Calculated properties

Compound; Symmetry; Method; Result
Ta2Nb5Ru; Pbam; r²SCAN; "magnitude of CQ(Ru) 83.9 MHz; highest Ru NQR frequency 25.1 MHz"
NbVMo; Imma; r²SCAN; "magnitude of CQ(V) 0.917 MHz; highest V NQR frequency 0.187 MHz; EFG Vzz (Mo) 6.27 ×10²¹ V/m²; (Vxx − Vyy)/Vzz at the Mo site 0.21; magnitude of CQ(Mo) 3.34 MHz; highest Mo NQR frequency 0.992 MHz"
LaMnAlGe2; I-4m2; r²SCAN; "magnitude of CQ(Mn) 16.9 MHz; highest Mn NQR frequency 5.06 MHz; EFG Vzz (Al) 0.55 ×10²¹ V/m²; (Vxx − Vyy)/Vzz at the Al site 0.00; magnitude of CQ(Al) 1.94 MHz; highest Al NQR frequency 0.582 MHz"
La2ScPd9; P4/mmm; r²SCAN; "magnitude of CQ(Sc) 0.745 MHz; highest Sc NQR frequency 0.160 MHz"